DFT results

Compound & Case & Method & Remark & Lattice constant (fixed at the lone layer's) [Å] & Electrostatic potential step (vacuum above minus below) [mV] & Out-of-plane 2D polarization (positive upward) [pC/m] \\
\hline
5-layer stack of WSe2 in AbA CaC AcA BaB AbA stacking & stacking sequence read from the bottom up, capital letters denote anions & DFT (LDA) & not checked against measurements & 3.252 & 131.5 & 1.164 \\